Computed values

Formula & Symmetry & Case & Functional & Remark & Step-edge binding energy E_b (most favourable terrace site to most favourable step site, positive for attraction to the step) [eV] & Shift in step-edge energy per unit length for terrace-to-step transfer of chlorine [meV/Å] & log₁₀(θ_step/θ_terrace) for the most favorable step and terrace sites in the dilute Boltzmann limit at 25 °C & log₁₀(θ_step/θ_terrace) for the most favorable step and terrace sites in the dilute Boltzmann limit at 200 °C & log₁₀(θ_step/θ_terrace) for the most favorable step and terrace sites in the dilute Boltzmann limit at 400 °C \\
\hline
Co & Fm-3m, cubic & atomic Cl adsorbate on the (111)-oriented surface, unreconstructed stepped (332) slab, type-B close-packed step edge with a triangular microfacet, terraces 11.3 Å across, 7.3 Å of step per Cl atom & r2SCAN+rVV10 on rescaled PBEsol geometries & this method missed its lab check & 0.28 & -37 & 4.7 & 3.0 & 2.1 \\